DFT results

Calculations on Ta replacing Hf complexed with Ba replacing Hf in monoclinic hafnium dioxide (defect charge 0, electron spin 1/2, point symmetry ~C1) with r2SCAN on HSE06 geometries (remark: this charge is never the stable one) yield a total spin-up minus spin-down population of the Ba atoms of 0.02 electrons, a total spin-up minus spin-down population of the Hf atoms of -0.03 electrons, a total spin-up minus spin-down population of the O atoms of 1.00 electrons and a total spin-up minus spin-down population of the Ta atoms of 0.00 electrons.

Calculations on a P vacancy complexed with Si replacing In in indium monophosphide (charge 0, Cs symmetry, local vibrational mode: the 2nd highest of 6) with r²SCAN yield a harmonic vibrational wavenumber of 367 1/cm, an ω_harm (64-site cell, 1 k-point) of 370 1/cm and a harmonic LVM frequency ω with ³⁰Si instead of ²⁸Si as the defect Si atom of 362 1/cm.

With r²SCAN, we obtain for diffusion of interstitial Ti in vanadium aluminium carbide (#194) a transition-state titanium magnetic moment of 0.38 Bohr magnetons, a V_rel (saddle point) of 19.7 Å3, a shortest Ti-Al interatomic distance at the saddle point of 2.37 angstrom and a shortest Ti-V interatomic distance at the saddle point of 2.46 angstrom.

With PBEsol ΔSCF on r2SCAN+rVV10 geometries, we obtain for a Cl atom (in Cl3Ta; bonded to Ta; accepting an H bond from N; Cl-Ta 2.51 Å) of the adsorbed product of the step N-TaCl4* + H → N-TaCl3* + HCl (earlier: TaCl5 binds at N-H and loses Cl as HCl) on θ-TaN(0001), with a full layer of NH in the places of the next N (adsorption density 1.12 nm⁻²) (remark: its lab check passed, but had no case like this; an idealized termination; the program warned about the relaxation's electronic state; the slab is probably too thin, so it may be 0.4 eV off; the product may have lower forms) a Cl 2p3/2 binding energy (referenced to the Fermi level, calibrated to one measured line) of 197.55 eV.

With HSE06, we obtain for a gallium vacancy near the interface of SiO2 with the two polar faces of GaN (6.0 Å inside GaN from its Ga-polar (0001) interface with SiO2 (interface 1), bonded to 4 N) (remark: one site in one model; shallow levels aren't counted; the defect moves or rebonds away from this site) an equilibrium charge state with E_F = E_VBM of GaN of 4 e and a stable charge state at the CBM of GaN of -3 e.

Calculations on a native O interstitial complexed with Hf replacing Ga in beta-gallia (minimum-energy configuration at every charge state) with HSE06 (remark: not checked against measurements) yield a lowest principal elastic dipole moment at charge -1 and E_F = E_v (positive sign: defect expands the lattice) of 16.8 eV, a middle eigenvalue of the elastic dipole tensor, charge state -1, E_F at the valence band maximum (positive for lattice expansion) of 22.8 eV and a largest principal value of the elastic dipole tensor in charge state -1 with the Fermi level at the VBM (positive for lattice expansion) of 23.5 eV.

With PBEsol on rescaled r2SCAN geometries, we obtain for interstitial O in zirconium boride (#191) (ground-state site, O source: H2O, by-product: H2) (remark: not checked against measurements) a heat of solution without zero-point correction of 4.00 eV and a ΔE_sol (with r2SCAN ZPE correction) of 3.83 eV.

With r2SCAN + defect scattering theory, we obtain for a Zr vacancy complexed with interstitial C in AlZr (#63) (in a hole beside the vacant site) (remark: not checked against measurements) an isotropic average of the dilute-limit defect resistivity per at.% of 50.9 μΩ cm per at.%, a dilute-limit defect resistivity per at.% for current along a of 23.6 μΩ cm per at.%, a dilute-limit defect resistivity per at.% for current along b of 68.0 μΩ cm per at.% and a c-axis residual resistivity per atomic percent in the dilute limit of 61.1 μΩ cm per at.%.

Calculations on N_O point defect close to the interface of amorphous Al2O3 on amorphous InGa3Zn2O8 (at a depth of 6.3 Å in amorphous InGa3Zn2O8 from interface 1, with 1 Ga, 2 In and 1 Zn nearest neighbors) with HSE06 (remark: one site in one model; includes a wider rearrangement of the stack; a lower state of another sort isn't counted; not converged with the cell's size; an unsure charge correction; its depth differs with its charge; this method missed its lab check) yield an effective correlation energy U for defect charge q = +3 of 0.93 eV.

Calculations on the aqueous equilibrium [MoO(OH)3(H2O)] + NO3⁻ + H⁺ ⇌ [MoO(NO3)(OH)2(H2O)2] (ligand, in any protonation state: nitrate) with ωB97M-V/SMD//B3LYP-D4 with 12 explicit outer waters (remark: not checked against measurements, and ωB97M-V/SMD's mean absolute error on binding constants is 2.5 log units) yield a base-10 logarithm of the equilibrium constant at 25 °C of 0.5 and a ΔG°_rxn(25 °C) of -2.9 kJ/mol.

With RPBE//rev-vdW-DF2, we obtain for the elementary step CO2* + * → CO* + O* on Ir(100) (remark: not checked against measurements) a reaction energy with each species adsorbed separately of -1.14 eV.

With r2SCAN+rVV10, we obtain for the etch step (*N)2(*NH)SiF + HCl(g) → (*N)(*NH)SiClF + *NH (HCl breaking the Si-N back bond (to *N)) on a-Si3N4 surface model with 4.3 NH2 sites and 4.3 NH sites per nm² (cleavage of the 1.78 Å bond of the Si initially coordinated by F at 1.61 Å and N at 1.70, 1.78 and 1.82 Å, cell area 1.16 nm²) (remark: its edge-sharing tetrahedra may be unusually reactive; one patch of a glass that a learned potential made; one site of one small amorphous model; the surface is metastable, as it has a lower form) a change in zero-point energy from the separated reactants to the product of 0.18 eV.

Calculations on a native C interstitial complexed with substitutional Sn in cubic diamond (carbon) (charge -2, Cs symmetry, local vibrational mode: the 5th highest of 6 found about its light atoms, mostly of atoms other than the defect's C) with r²SCAN (remark: the defect has a further local mode, which wasn't calculated) yield a harmonic isotopic shift Δν relative to ¹²C on ¹³C labeling of the defect's C atom of -1.4 1/cm.

With HSE06 on r2SCAN geometries, we obtain for cubic SrTiO3 (Pm-3m) with F on 4.17% of the O sites (2.1×10²¹ cm⁻³) (periodic array of neutral dopants, at the undoped r2SCAN lattice, no spin-orbit coupling) (remark: not checked against measurements) a calculated forbidden energy gap of the dopant-free host of 3.307 eV.

With r²SCAN, we obtain for a free-standing (111) nanofilm (thickness 0.87 nm) of titanium disilicide (#70) (cell setting a shortest and c longest, 14 layers thick, Si termination top and bottom with the cut 0.28 Å above the next Si layer, ordered adsorbed H at 4.4 nm⁻² on the top side only, 300 K, current flowing along [1-10]) (remark: not checked against measurements) a width-normalized ballistic conductance of 3.67 G₀/nm, a specific ballistic conductance G_b/A of 0.327 ×10¹⁵ S/m², a ballistic conductance per unit area normalised by its bulk value of 0.526 and an electrical conductivity normalized to the bulk value for the same constant relaxation time of 0.269.

Calculations on Be replacing B complexed with Be replacing B in hexagonal boron nitride (at the measured lattice, charge +1, spin 3/2, about C1 symmetry, nucleus: B with 3 N at 1.43 to 1.45 Å, 1.43 Å from the atom with the most spin) with PBEsol on HSE06 geometries yield an a_iso(¹¹B) of -6.33 MHz, a dipolar hyperfine coupling T of ¹¹B (A∥ = a_iso + 2T) of 1.20 MHz, a ¹¹B quadrupolar coupling constant C_Q of 3.56 MHz and a ∫(ρ↑ − ρ↓) dV over the atom's Voronoi cell of 0.010 electrons.